First-principles data

At the DD-RSH-CAM level, Ca8Al11NiO26 (space group P-4) shows a computed max. energy gap near EF of 7.476 eV, a computed ε(lowest unoccupied) − ε(highest occupied) of 7.476 eV and a largest on-site spin moment of 2.444 μ_B.
According to HSE06, the RbGaSbH(11-20) surface (space group P3m1) (8.7 Å thick) has a VBM depth below vacuum of 4.43 eV.